Calculations on a free-standing HfO₂ slab (parent phase: tetragonal P42/nmc, orientation: (100), cation layers: 8) (indexed on a 3.6 × 3.6 × 5.2 Å cell, with 1 × (O replaced by 2 F) on each face per 37 Å² cell) with r²SCAN+rVV10 (remark: not checked against measurements; it may have no barrier to the lower form; only metastable) yield a mean bond length of F bound to 1 cation (at the face with the lower vacuum level) of 1.91 Å, a mean Bader charge of F bound to 1 cation (at the face with the lower vacuum level) of -0.69 e, a mean bond length of F bound to 2 cations (at the face with the lower vacuum level) of 2.16 Å, a mean Bader charge of F bound to 2 cations (at the face with the lower vacuum level) of -0.77 e, a mean bond length of O bound to 3 cations (at the face with the lower vacuum level) of 2.10 Å and a mean Bader charge of O bound to 3 cations (at the face with the lower vacuum level) of -1.29 e.